First-principles data

Calculations on cadmium incorporated on the sodium sublattice (Cd_Na) in ordered Cs1.5Na1.5As in R-3m (1 out of 12) with HSE (remark: doubtful) yield a total spin moment ms of the cell of 1 μ_B.